Computed values

Compound, Symmetry, Case, Theory, Result
zincblende BeSe, -, -1.2% [110] uniaxial strain, SCAN, strain energy 1.169 meV/atom; uniaxial stress (tension positive) -1.788 GPa
B2NP, P3m1, +3.6% shear strain between [11-20] and [1-100], PET-OMAD-S (machine-learned potential), strain energy 5.147 meV/atom; stress in shear 5.139 GPa
fluorite CdF2, Fm-3m, -1% uniaxial strain along [001], DFT (PBE), strain energy 0.782 meV/atom; uniaxial stress (tension positive) -1.349 GPa
cassiterite (SnO2), -, biaxially strained by -4.5% in the (001) plane, DFT-LDA, strain energy 51.27 meV/atom; ⟨σ_∥⟩ (tension positive) -16.38 GPa
MgZnTe2, P-4m2, -1.5% biaxial strain in the (001) plane, LAK, strain energy 3.120 meV/atom; ⟨σ_∥⟩ (tension positive) -1.022 GPa
rhombohedral Ta2NbN3, R32, biaxially strained by +3.6% in the (0001) plane, MACE-MPA-0 (machine-learned potential), strain energy 68.64 meV/atom; ⟨σ_∥⟩ (tension positive) 26.70 GPa
zincblende InP, F-43m, "[111] axis strained by -1.5%, remaining dimensions unchanged", DFT-LDA, strain energy 2.294 meV/atom; uniaxial stress (tension positive) -1.974 GPa
rocksalt ScN, Fm-3m, +2.4% [110] uniaxial strain, PET-MAD-S 1.6 (machine-learned potential), strain energy 7.466 meV/atom; uniaxial stress (tension positive) 8.815 GPa
kotulskite (PdTe), -, biaxially strained by -1.5% in the (0001) plane, MACE-MPA-0 (machine-learned potential), strain energy 2.897 meV/atom; ⟨σ_∥⟩ (tension positive) -1.349 GPa
hexagonal close-packed Zn, -, +3.6% [11-20] uniaxial strain, MACE-MPA-0 (machine-learned potential), strain energy 3.489 meV/atom; uniaxial stress (tension positive) 1.480 GPa
2H-LiNbS2, -, -1% [0001] uniaxial strain, DFT (PBEsol), strain energy 0.739 meV/atom; uniaxial stress (tension positive) -1.269 GPa
rhombohedral HfSiC2, R3m, -2% [0001] uniaxial strain, DFT (PBEsol), strain energy 5.407 meV/atom; uniaxial stress (tension positive) -6.422 GPa
rhombohedral BaHgO2, R-3m, "biaxially strained by -1.5% in the (0001) plane, cell otherwise fixed", DFT (PBEsol), strain energy 3.500 meV/atom; ⟨σ_∥⟩ (tension positive) -1.518 GPa
zincblende BP, -, -1% [111] uniaxial strain, GFN1-xTB (tight binding), strain energy 1.353 meV/atom; uniaxial stress (tension positive) -3.666 GPa
sphalerite ZnSe, -, biaxially strained by -1.6% in the (001) plane, PBE+D3, strain energy 2.988 meV/atom; ⟨σ_∥⟩ (tension positive) -1.291 GPa
B3 AlAs, -, -1.5% [110] uniaxial strain, GFN1-xTB (tight binding), strain energy 1.209 meV/atom; uniaxial stress (tension positive) -1.220 GPa
GeSiC2, P-4m2, -2% biaxial strain in the (100) plane, PET-OMat-S+D3(BJ) (machine-learned potential), strain energy 13.99 meV/atom; ⟨σ_∥⟩ (tension positive) -10.43 GPa
Pb2SnS2Se, I4/mmm, -0.75% biaxial strain in the (001) plane, DFT (PBEsol), strain energy 1.442 meV/atom; ⟨σ_∥⟩ (tension positive) -1.149 GPa
Cu, Fm-3m, -0.8% biaxial strain in the (001) plane, MACE-MPA-0 (machine-learned potential), strain energy 0.514 meV/atom; ⟨σ_∥⟩ (tension positive) -0.883 GPa
antifluorite Rb2Se, Fm-3m, biaxially strained by -1.2% in the (001) plane, PET-MAD-S 1.6 (machine-learned potential), strain energy 1.242 meV/atom; ⟨σ_∥⟩ (tension positive) -0.371 GPa
rhombohedral KYS2, R-3m, biaxially strained by +1.5% in the (0001) plane, PW91, strain energy 3.496 meV/atom; ⟨σ_∥⟩ (tension positive) 1.460 GPa
zinc-blende BeS, F-43m, +0.5% uniaxial strain along [110], PET-OMAD-S (machine-learned potential), strain energy 0.156 meV/atom; uniaxial stress (tension positive) 0.750 GPa
α-Zr2N2S, -, biaxially strained by -1% in the (0001) plane, PET-MAD-S 1.6 (machine-learned potential), strain energy 3.355 meV/atom; ⟨σ_∥⟩ (tension positive) -3.753 GPa
hexagonal close-packed Ti, -, "biaxially strained by -3.6% in the (0001) plane, cell otherwise fixed", GFN1-xTB (tight binding), strain energy 55.23 meV/atom; ⟨σ_∥⟩ (tension positive) -15.65 GPa